First-principles data

* anti-NiAs-type RhB, (0001) single crystal, transport along [11-20], fully diffuse surface scattering (p = 0): r²SCAN + a Boltzmann size-effect model (remark: not checked against measurements; its bulk resistivity comes from a calculation that missed its lab check) square-wire resistivity at 295 K (5 nm wide) 48.8 μΩ cm, square-wire resistivity at 295 K (10 nm wide) 29.3 μΩ cm, square-wire resistivity at 295 K (20 nm wide) 19.0 μΩ cm
* BN (F-43m, No. 216), Sb at the B position, +2 charge state, 1 × 10²⁰ defects per cm³, excluding phonon scattering by free carriers: HSE06 (partly with r²SCAN force constants) + T-matrix and Boltzmann transport (remark: the same calculation in r2SCAN missed its lab check on dopants that give free carriers; the defect's scattering is probably a little low; from a small supercell, whose images affect the defect strongly) lattice thermal conductivity at 300 K (with only the defect's force-constant change) 489 W/(m K)
* HfO2/SiO2 on Si(001), Si atom (bonded to 4 O at 1.62 to 1.64 Å; 1.8 Å into the amorphous SiO2 from the Si/SiO2 interface at the channel's upper face) in a stack: r²SCAN ΔSCF on HSE06 geometries (remark: atoms' shifts narrowly missed their lab check; one small model of the interface; the frozen core made Si's shifts 12% too large in test molecules; includes this model's interface dipole) core-level Si 2p binding-energy shift (relative to the mean line inside the Si) 3.81 eV
* monoclinic HfO2 (P21/c), P on Hf's site, in its lowest form at each charge: r²SCAN (remark: not checked against measurements) transition level above valence band (+1/-1) 2.39 eV, pressure coefficient of the transition level's height above the valence band (+1/-1) 11 meV/GPa, pressure coefficient of the transition level's depth below the conduction band (+1/-1) -6 meV/GPa
* loss of one H atom from adsorbed CH2NC to the Ru(0001) surface, leaving CHNC* and H*: harmonic transition-state theory on RPBE//rev-vdW-DF2 log10 of the forward rate constant in s⁻¹ (200 °C) 7.2, log10 of the forward rate constant in s⁻¹ (300 °C) 8.1, log10 of the forward rate constant in s⁻¹ (400 °C) 8.8, log10 of the backward rate constant in s⁻¹ (300 °C, per site at unit coverages) 8.4
* amorphous In-Ga-Zn-O (In:Ga:Zn = 2:1:1), Ga atom (neighbours O at 1.79, 1.85, 1.86 and 1.99 Å; nearest metal Zn at 2.88 Å; 2.07 Å from the defect) at an O vacancy (charge +2; the missing O was bonded to 1 In, 1 Ga and 1 Zn; nearest metals Ga at 2.1 Å, Zn at 2.1 Å, In at 2.3 Å, In at 3.7 Å and In at 3.8 Å): r²SCAN (remark: not checked against measurements; a learned potential made the glass; without the cell's charged background, about 0.2 eV higher per unit of positive charge; with the core hole its sign may differ) initial-state Ga 1s binding-energy shift (relative to its element's mean in the defect-free film) 0.79 eV, initial-state Ga 1s binding-energy shift (relative to the same atom without the defect) 1.09 eV
* amorphous SiO2 with 4.1 OH per nm², reaction [C2H3O2]* + MoCl5 → Cl* + [C2H3O2]MoCl4 at a full inhibitor layer of acetic acid (bound by AcOH + OH* → C2H3O2* + H2O; 3.4 per nm²), 1.45 nm² cell, gas at 10 Pa: transition-state theory on HSE06-D3(BJ)//r²SCAN+rVV10 (remark: not checked against measurements; from a constrained structure, not a true saddle; one patch of a glass that a learned potential made; the slab has a lower form; with estimated vibrations) log10 of the net rate per site in s⁻¹, ignoring competing reactions (250 °C) -6.8, log10 of the net rate per site in s⁻¹, ignoring competing reactions (400 °C) -5.4, log10 of the net rate per site in s⁻¹, ignoring competing reactions (550 °C) -4.5
* amorphous InGaZnO4 (a-InGaZnO4), H atom (of a hydroxyl; nearest O at 0.970 and 2.23 Å; its O has Ga at 2.02 Å (which has 5 O), Zn at 2.02 Å (5 O), Ga at 2.08 Å (5 O)) at interstitial H (charge +1; as a hydroxyl; nearest metals Ga at 2.4 Å, Ga at 2.7 Å, Zn at 2.7 Å, Ga at 2.8 Å and Ga at 3.2 Å): r²SCAN (remark: such values missed their lab check, which had only other elements; a learned potential made the glass; includes a lasting rearrangement of the glass) quadrupole coupling C_Q of ²H 0.284 MHz, field-gradient asymmetry η 0.01
* single gas-phase pair of neutral Ar and Mn atoms, unrestricted formalism, lowest electronic state obtained: scalar-relativistic LDA (remark: unlike r2SCAN's) net number of unpaired spins (1.6 Å apart) 3
* (0001) surface of β-Si3N4 with OH and NH coverages of 6.0 and 6.0 nm⁻², ordered monolayer of the aminosilane C12H29NSi (O-H* + R-SiMe2(NMe2) → O-SiMe2R* + HNMe2, R = octyl), molecules packed at 2 per nm², 1 to a cell: r²SCAN+rVV10 on rev-vdW-DF2 geometries (remark: this kind of calculation missed its lab check; such changes were mostly too negative) change in work function on coating (the step in the vacuum level, with no band bending) -1.09 eV
* cubic zinc-blende AlN with Hf substituted on 12.5% of the cation sites and 4.17% of the cation sites left vacant for charge compensation, fully relaxed, single Al40Hf6N48 SQS: r²SCAN+rVV10 volume per cation site 21.67 Å³
* otherwise H-covered Si(001) with a (2×1) reconstruction, reaction Cl* + H* → HCl(g) (recombinative desorption) with one atom from each of two neighbouring top atoms that aren't dimerised (GeH-Cl and GeH-H), A = 2.36 nm² per surface cell: transition-state theory on RPBE//r²SCAN+rVV10 (remark: r2SCAN+rVV10 missed its lab check on barriers; a higher saddle may lie on the way; a lower path may exist; the surface rearranged as it relaxed) log10 of the rate constant of crossing the barrier in s⁻¹ (400 °C) 1.4, log10 of the rate constant of crossing the barrier in s⁻¹ (600 °C) 4.0, log10 of the rate constant of crossing the barrier in s⁻¹ (800 °C) 5.7, log10 of the rate constant of crossing the barrier in s⁻¹ (1000 °C) 6.9
* clean Si0.5Ge0.5(001)-(2×1) strained to Si (−2.0%), reaction SiH3CH3(g) → SiH2CH3* + H* (dissociative adsorption) at the two atoms of one dimer (bare Ge and bare Ge), A = 2.36 nm² per surface cell: r²SCAN+rVV10 (remark: one random arrangement of the alloy) zero-point correction to the activation barrier (from the adsorbed state) -0.04 eV, zero-point correction to the transition-state energy (relative to the separated reactants) -0.02 eV, zero-point correction to the adsorption energy before reaction 0.02 eV, zero-point correction to the reaction energy (from the separated reactants to the product) 0.02 eV
* a-InZnO (In:Zn = 1:5), Zn atom (neighbours O at 1.89, 2.02 and 2.07 Å; H at 1.58 Å; nearest metal Zn at 2.86 Å; 1.58 Å from the defect) at interstitial H (charge -1; as H on metal; nearest metals Zn at 1.6 Å, Zn at 1.9 Å, Zn at 2.4 Å, Zn at 2.4 Å and Zn at 2.9 Å): r²SCAN ΔSCF (remark: not checked against measurements; a learned potential made the glass; usually not the lowest form at this charge; without the cell's charged background, about 0.2 eV higher per unit of positive charge) core-level Zn 2p binding-energy shift (relative to its element's mean in the defect-free film) -0.02 eV
* gaseous GaOF⁺, doublet, cation of: fluorooxogallium: ωB97X-D3(BJ) Hirshfeld charge on the Ga atom 1.20 e, Hirshfeld charge on the O atom -0.05 e, Hirshfeld charge on the F atom -0.15 e, Hirshfeld spin population on the Ga atom 0.05, Hirshfeld spin population on the O atom 0.96, Hirshfeld spin population on the F atom 0.00
* gas-phase reaction Ge(OEt)2 → Ge(OH)(OEt) + C2H4: ωB97M-V//PBE0-D3(BJ) (remark: not checked against measurements) activation enthalpy at 298 K (one step) 264.4 kJ/mol, Gibbs energy of activation at 298 K and 1 bar (one step) 264 kJ/mol, Gibbs energy of activation at 500 K and 1 bar (one step) 263 kJ/mol, Gibbs energy of activation at 700 K and 1 bar (one step) 262 kJ/mol